| formula | space group | theory | average distance between N and its 6 nearest neighbours [angstrom] | average distance between P and its 6 nearest neighbours [angstrom] |
|---|---|---|---|---|
| Zr6Cu2PN | C2/m | r²SCAN | 2.285 | 2.531 |
| Ca2ZrSnP3N | Pm | r²SCAN | 2.655 | 2.783 |